Computed values

- TiO2 (Pnma), (001) surface, 9.0 Å film: TPSS electron affinity 3.84 eV [observed: TiO2 (phase not stated): electron affinity = 4.2 eV (approximate, solar cell photoanode)]
- Sc₂Te₃ (R3̄m), 2D slab, thickness of 3 layers: DFT (LDA) electron affinity 5.16 eV